r²SCAN+D3(BJ) predicts that PNO2F6 (Cmmm) (at 0.5 GPa) has a lowest optical phonon at the zone centre (negative if imaginary) of 18.26 cm⁻¹.
MACE-MPA-0 (machine-learned potential) predicts that Tl3NbO4 (Imm2) has a lowest optical phonon at the zone centre (negative if imaginary) of 24.41 cm⁻¹.
Stillinger-Weber (force field) gives ordered ZnS0.25Se0.5Te0.25 (Pmm2) (+2.4% [100]/[010] shear strain) a lowest optical phonon at the zone centre (negative if imaginary) of 68.59 cm⁻¹.
DFT (PBEsol) predicts that CdZn5S4Se2 (P3m1) has a lowest optical phonon at the zone centre (negative if imaginary) of 31.32 cm⁻¹, a mean electronic relative permittivity of 6.579, a mean lattice thermal conductivity at 300 K of 9.101 W/(m K), a lattice thermal conductivity across the c axis at 300 K of 10.12 W/(m K), a mean lattice thermal conductivity at 300 K with a single isotope of each element of 9.441 W/(m K) and a long-wavelength refractive index (mean over directions) of 2.565.